Computed values

- triclinic Ba2CuMnO14P4 (P1, No. 1): r2SCAN+U quadrupole coupling size (Mn) 60.3 MHz, highest NQR line (Mn) 18.0 MHz
- orthorhombic BaF5In (P212121, No. 19): DFT (r2SCAN) quadrupole coupling size (In) 152 MHz, highest NQR line (In) 23.7 MHz
- GdBi2O4F (P4/mmm): DFT (r2SCAN) quadrupole coupling size (Bi) 313 MHz, highest NQR line (Bi) 52.2 MHz, field gradient Vzz (O) -7.01 ×10²¹ V/m², field gradient's asymmetry (O) 0.88, quadrupole coupling size (O) 4.34 MHz, highest NQR line (O) 1.17 MHz
- tetragonal Han purple (I41/acd, No. 142): r2SCAN+U quadrupole coupling size (Cu) 29.9 MHz, highest NQR line (Cu) 15.0 MHz, field gradient Vzz (Si) -2.81 ×10²¹ V/m², field gradient's asymmetry (Si) 0.78
- Pd5ZnAl2 (Pbam): DFT (r2SCAN) quadrupole coupling size (Al) 2.95 MHz, highest NQR line (Al) 0.884 MHz
- trigonal As2K2O8Zr (P-3, No. 147): DFT (r2SCAN) quadrupole coupling size (Zr) 3.36 MHz, highest NQR line (Zr) 1.01 MHz, field gradient Vzz (As) -6.26 ×10²¹ V/m², field gradient's asymmetry (As) 0.00, quadrupole coupling size (As) 47.1 MHz, highest NQR line (As) 23.5 MHz
- tetragonal CdCs2O4Sn (I-4, No. 82): DFT (r2SCAN) quadrupole coupling size (O) 5.71 MHz, highest NQR line (O) 1.69 MHz
- monoclinic Au11BaGa (C2/m, No. 12): DFT (r2SCAN) quadrupole coupling size (Ga) 41.9 MHz, highest NQR line (Ga) 21.0 MHz
- tetragonal Cu2NbSe4 (P-42m, No. 111): r2SCAN+rVV10 quadrupole coupling size (Nb) 47.5 MHz, highest NQR line (Nb) 7.92 MHz, field gradient Vzz (Se) -11.7 ×10²¹ V/m², field gradient's asymmetry (Se) 0.17
- TaNbRhCu (Pmmm): DFT (r2SCAN) quadrupole coupling size (Cu) 7.13 MHz, highest NQR line (Cu) 3.59 MHz
- Y8Te3Se3S (R-3m): r2SCAN+rVV10 quadrupole coupling size (S) 1.35 MHz, highest NQR line (S) 0.676 MHz
- CuInI3Br (P1): r2SCAN+rVV10 quadrupole coupling size (In) 21.3 MHz, highest NQR line (In) 3.50 MHz, field gradient Vzz (Br) 31.4 ×10²¹ V/m², field gradient's asymmetry (Br) 0.69, quadrupole coupling size (Br) 234 MHz, highest NQR line (Br) 126 MHz
- tetragonal GaNi14Ti (P4/mmm, No. 123): DFT (r2SCAN) quadrupole coupling size (Ga) 0.667 MHz, highest NQR line (Ga) 0.334 MHz
- ScAlPo3 (Ama2): r2SCAN+rVV10 quadrupole coupling size (Al) 2.68 MHz, highest NQR line (Al) 0.804 MHz
- trigonal Cr2CsGaO8 (P-3m1, No. 164): DFT (r2SCAN) quadrupole coupling size (Ga) 1.15 MHz, highest NQR line (Ga) 0.576 MHz, field gradient Vzz (Cr) 0.029 ×10²¹ V/m², field gradient's asymmetry (Cr) 0.00, quadrupole coupling size (Cr) 0.106 MHz, highest NQR line (Cr) 0.053 MHz
- LaMgPd2Ga2 (P-3m1): DFT (r2SCAN) quadrupole coupling size (Mg) 8.72 MHz, highest NQR line (Mg) 2.62 MHz, field gradient Vzz (Ga) 0.17 ×10²¹ V/m², field gradient's asymmetry (Ga) 0.00, quadrupole coupling size (Ga) 0.702 MHz, highest NQR line (Ga) 0.351 MHz
- tetragonal GeNb4Ni (P4/mcc, No. 124): DFT (r2SCAN) quadrupole coupling size (Ni) 21.3 MHz, highest NQR line (Ni) 10.6 MHz, field gradient Vzz (Ge) 11.2 ×10²¹ V/m², field gradient's asymmetry (Ge) 0.00, quadrupole coupling size (Ge) 53.0 MHz, highest NQR line (Ge) 8.84 MHz
- cubic BaCaO6SeSr (F-43m, No. 216): DFT (r2SCAN) quadrupole coupling size (O) 8.58 MHz, highest NQR line (O) 2.57 MHz
- orthorhombic Cu2K2Te4Ti (C222, No. 21): r2SCAN+rVV10 quadrupole coupling size (Ti) 2.71 MHz, highest NQR line (Ti) 0.580 MHz, field gradient Vzz (Te) 13.5 ×10²¹ V/m², field gradient's asymmetry (Te) 0.66
- tetragonal AlGaNb4 (P4/mcc, No. 124): DFT (r2SCAN) quadrupole coupling size (Ga) 27.3 MHz, highest NQR line (Ga) 13.6 MHz, field gradient Vzz (Al) 1.40 ×10²¹ V/m², field gradient's asymmetry (Al) 0.00, quadrupole coupling size (Al) 4.96 MHz, highest NQR line (Al) 1.49 MHz
- tetragonal Ba2Ga3Ge4Zn (P-4m2, No. 115): DFT (r2SCAN) quadrupole coupling size (Zn) 0.228 MHz, highest NQR line (Zn) 0.068 MHz
- Sr2ScP2 (Ibam): r2SCAN+rVV10 quadrupole coupling size (Sc) 20.8 MHz, highest NQR line (Sc) 4.06 MHz, field gradient Vzz (P) 1.98 ×10²¹ V/m², field gradient's asymmetry (P) 0.69
- monoclinic CFe2ScSi2Zr (Cm, No. 8): DFT (r2SCAN) quadrupole coupling size (Zr) 6.98 MHz, highest NQR line (Zr) 2.07 MHz, field gradient Vzz (C) -3.02 ×10²¹ V/m², field gradient's asymmetry (C) 0.40
- orthorhombic AsInNi3 (Pmmn, No. 59): DFT (r2SCAN) quadrupole coupling size (As) 68.9 MHz, highest NQR line (As) 36.5 MHz